First-principles data

With transition-state theory on ωB97M-V//r²SCAN+rVV10, we obtain for butanoic acid adsorbed on a-HfO₂ (6.7 OH/nm²) (1.19 nm² cell, gas at 10 Pa) (remark: not checked against measurements; one patch of a glass that a learned potential made) a log10 of the fractional coverage of physisorbed or chemisorbed intact molecules in equilibrium with the gas at 250 °C, not counting reactions of -0.1.
With DFT (r2SCAN), we obtain for an O atom (bonded to 3 In and 1 Zn; 3.50 Å from the defect) at an O vacancy holding one H (charge +1; as H on metal; the missing O was bonded to 4 In; nearest metals In at 2.0 Å, In at 2.1 Å, In at 2.2 Å, In at 2.8 Å and In at 3.7 Å) in amorphous In-Ga-Zn oxide (In:Ga:Zn = 4:1:1) (remark: such values missed their lab check; a learned potential made the glass) a NQCC C_Q for ¹⁷O of 1.50 MHz and an electric field gradient asymmetry parameter of 0.46.
With r²SCAN+rVV10 + SOC, we obtain for Ti_Mo point defect in suspended monolayer 2H-MoS₂ (remark: such values missed their lab check) a (-1/-2) charge transition level above the VBM of 1.68 eV, a (-1/-2) charge transition level below the CBM of 0.05 eV and a charge-state transition energy E(-1/-2) on the absolute vacuum scale of -4.44 eV.
With r²SCAN-D4/SMD//B3LYP-D4, we obtain for the aqueous cleavage of the Ge-O bond of GeH2(GeH3)-OH (a cluster model of germanium) by F⁻ (3 further explicit waters, etchant at 1 mol/L, associative path) (remark: this method missed its lab check; no saddle was found, so a constrained structure stands in for it) a Gibbs free energy of the first transition state (Ge-F bond formation) relative to the separated reactants at 25 °C of 64.8 kJ/mol and a G(TS2) − G(separated reactants) for the Ge–O bond-breaking step at 25 °C of 75.1 kJ/mol.
With LAK on r²SCAN geometries, we obtain for an O atom (bonded to 1 In, 1 Ga and 2 Zn at 1.87 to 2.60 Å) in amorphous In-Ga-Zn oxide (In:Ga:Zn = 1:1:2) (defect-free, quenched sample 2) (remark: such values missed their lab check; a learned potential made the glass) a NQCC C_Q for ¹⁷O of 2.36 MHz.
With CCSD(T)//ωB97X-D3(BJ), we obtain for dissociative electron ionisation of an isolated CHF₂O molecule giving neutral CHF₂, O⁺ and 2 outgoing electrons (parent molecule: difluoromethoxy radical) (remark: not checked against measurements) a thermodynamic threshold (T = 0 K) of 17.69 eV.
Calculations on MoOF(ads) → MoF(ads) + O(ads) on Mo(110) at a C precoverage of 8.9 nm⁻² (1.12 nm² cell) with rev-vdW-DF2 (remark: this method missed its lab check on clean surfaces' barriers; the surface itself rearranges; the layer rearranges into a higher form than its reference, and a lower one may exist; the layer has a lower arrangement that the search missed; may include a further rebuilding of the surface) yield a reverse barrier referenced to the products adsorbed separately of 1.11 eV.
With r²SCAN+rVV10, we obtain for ZrO₂:Ca (Pca2₁, 3.12% cation-site substitution, 1.56% of O sites vacant for charge balance) (clamped to the polar phase's (001) plane at -3% biaxial strain, in its own lowest orientation, one quasi-random Zr31CaO63 cell) an ECN(Ca) of 5.9, a mean interatomic distance from Ca to its bonded neighbors of 2.291 Å, an ECN(Zr) of 6.6, a mean interatomic distance from Zr to its bonded neighbors of 2.134 Å, an ECN(O) of 3.4 and a mean interatomic distance from O to its bonded neighbors of 2.135 Å.
Calculations on an O atom (bonded to 1 H at 0.98 Å, 1 Ga at 1.93 Å and 1 In at 2.24 Å; bonded to the added H; 6.1 Å into the amorphous In3GaZn2O8 from the interface) at Sn on In's site with added H (charge +2; 4.4 Å into the amorphous In3GaZn2O8 from the interface) in a stack of a-HfO₂ on a-In₃GaZn₂O₈ with PBEsol ΔSCF on HSE06 geometries (remark: atoms' shifts narrowly missed their lab check; one small model of the interface) yield an oxygen 1s binding energy minus its average over the interior of the amorphous In₃GaZn₂O₈ lacking the defect of 2.15 eV, an initial-state O 1s CLS vs. the mean line of the defect-free a-In₃GaZn₂O₈ interior of 1.56 eV and an O 1s final-state shift, referenced to the mean peak position in the interior of the pristine amorphous In₃GaZn₂O₈ of 0.59 eV.
Calculations on an F atom (bonded to Si of the surface) of reacted XeF2 (split into CH3FXe (with CH3 from the slab, with no bond to the surface) and F (on Si)) on α-cristobalite SiO2(101) with 4.9 Si-CH3 per nm² (coverage 0.61 per nm²) with PBEsol ΔSCF on r²SCAN+rVV10 geometries (remark: its lab check passed, but had no case like this; other products may be lower) yield a F 1s core-level binding energy (CLBE, from the surface's pre-adsorption vacuum level, aligned to one measured peak) of 691.58 eV.
Calculations on atomic N on the Cu(111) surface (2.0 N atoms/nm², most stable site) with r²SCAN+rVV10 on rescaled rev-vdW-DF2 geometries (remark: the same calculation in rev-vdW-DF2 missed its lab check on pure metals) yield an adsorption energy of N relative to gas-phase NH₃ − 3/2 H₂ (negative = exothermic) of 2.28 eV.
With ωB97M(2)//PBE0-D3(BJ), we obtain for the gas-phase reaction Nb((CH3)3CN)(N(CH3)2)3 → NbH((CH3)3CN)(N(CH3)2)2 + CH3NCH2 (remark: the same calculation in ωB97M-V missed its lab check on main-group barriers; the saddle lies below the separated products) an enthalpy of activation at 298 K for a single step of 171.2 kJ/mol.
With r²SCAN+rVV10, we obtain for rutile-structured TiO₂ ((110) film at -2% biaxial strain, space group Imma) (remark: not checked against measurements) a strain energy referenced to the fully relaxed, stress-free cell of 50.3 meV per formula unit and an average in-plane stress σ_avg (> 0 for tension) of -13.3 GPa.
With hybrid DFT (HSE06), we obtain for substitutional Fe on the Ga site in β-gallium oxide (charge 0, spin 5/2, on the Ga site with 6 O at a mean 2.00 Å, about Cs symmetry, nucleus: Ga with 6 O at 1.94 to 2.07 Å, 3.05 Å from the atom with the most spin, mean of 2 alike) (remark: the isotropic part lacks core polarization) a Fermi contact term for ⁶⁹Ga of 3.55 MHz and an axial hyperfine coupling constant b of ⁶⁹Ga (with A∥ = a + 2b) of 0.71 MHz.
With ωB97X-D3(BJ), we obtain for gaseous IrI⁻ (quartet, anion of: iridium monoiodide) (remark: a ground state's spin is unsure) a ZPE correction of 0.010 eV and a harmonic vibrational frequency of 156 cm-1.
Calculations on the reaction O-H* + SiMe3(NMe2) → O-SiMe3* + HNMe2 (SiMe3(NMe2) = (dimethylamino)trimethylsilane) on a-MoO₃ with 4.1 OH/nm² (Mo native oxide model) (1.46 nm² cell) with HSE06-D3(BJ)//r²SCAN+rVV10 (remark: r2SCAN+rVV10 missed its lab check on barriers; from a constrained structure, not a true saddle; one patch of a glass that a learned potential made) yield an apparent barrier (transition state vs. separated reactants) of -0.38 eV.
Calculations on a Zn atom (bonded to 4 O; 1.82 Å from the defect) at an O vacancy (charge 0; the missing O was bonded to 3 In and 1 Zn; nearest metals In at 1.8 Å, Zn at 1.8 Å, In at 2.5 Å, In at 3.1 Å and Zn at 3.6 Å) in amorphous oxide with a metal composition of In:Ga:Zn = 4:2:3 with DFT (r2SCAN) (remark: such values missed their lab check; a learned potential made the glass) yield a ⁶⁷Zn C_Q of 15.2 MHz and an electric field gradient asymmetry parameter of 0.34.
With HISS, we obtain for N on O's site in amorphous In-Ga-Zn oxide (In:Ga:Zn = 3:1:2) (at an O site originally bonded to Ga at 1.80 Å, In at 2.07 Å, In at 2.24 Å, Fermi level at the conduction band minimum, against ½N2 and ½O2) (remark: a learned potential made the glass; not checked against measurements, and a related check on crystals missed; a single hole may be bound too weakly; one site in one model) a defect formation energy, q = 0 of 4.71 eV.
With ωB97M-V//ωB97X-D3(BJ), we obtain for the gas-phase dissociation AsCl2(OEt) → AsCl(OEt) + Cl (remark: not checked against measurements) a 0 K bond dissociation energy of 3.41 eV.
Calculations on a single Rh adatom at a B step (with a triangular microfacet), with Al in every second site of its edge, of Rh(111) with transition-state theory on r²SCAN+rVV10 with PBEsol's prefactor (remark: this method missed its lab check on barriers; the adatom is metastable, as it's lower once it enters or rearranges the surface; the slab's magnetism may be an artefact; the added element's arrangement is assumed) yield a rate constant k(25 °C) per path for terrace hops of 2.1e+09 s⁻¹, a rate constant k(100 °C) per path for terrace hops of 8.6e+09 s⁻¹, a rate constant k(250 °C) per path for terrace hops of 4.2e+10 s⁻¹ and a rate constant k(400 °C) per path for terrace hops of 1e+11 s⁻¹.
Calculations on the reaction IrCp(CO)2(g) + 29/4 O2(g) → Ir(s) + 7 CO2(g) + 5/2 H2O(g) with ωB97M-V with measured sublimation enthalpies (remark: this method missed its lab check) yield a reaction enthalpy at 298 K of -32.46 eV.
With HSE06 on r²SCAN geometries, we obtain for an O atom (bonded to 2 In and 1 Ga; 3.07 Å from the defect) at interstitial H (charge -1; as H on metal; nearest metals Ga at 1.7 Å, In at 2.0 Å, In at 2.7 Å, Ga at 3.0 Å and In at 3.6 Å) in amorphous InGaO_x (In/Ga = 1/1) (remark: such values missed their lab check; a learned potential made the glass; usually not the lowest form at this charge) a NQCC C_Q for ¹⁷O of 4.36 MHz.
Calculations on gaseous SbF3 (name: antimony trifluoride) with binary-encounter-Bethe (BEB) theory on Hartree-Fock orbitals with an ωB97M-V threshold (remark: not checked against measurements) yield a σ_ion (total, electron impact, 200 eV) of 5.37 Å², a σ_ion (total, electron impact, 500 eV) of 3.50 Å² and a σ_ion (total, electron impact, 1000 eV) of 2.22 Å².
With r²SCAN + SOC + Boltzmann transport with a constant relaxation time, we obtain for Rh₃Pb₂Se₂ (R3̄m) (r2SCAN structure) (remark: the same calculation in r2SCAN missed its lab check on Hall coefficients for a constant mean free path; the mean Hall coefficient's sign depends on the scattering that is assumed) an ordinary Hall effect (OHE) coefficient in a weak a-axis magnetic field at 295 K (negative for electrons) of 3.48 ×10⁻¹⁰ m³/C, a weak-field ordinary Hall constant at 295 K for a c-axis field (positive if hole-like) of 7.17 ×10⁻¹⁰ m³/C and an orientationally averaged weak-field ordinary Hall coefficient at 295 K of 4.71 ×10⁻¹⁰ m³/C.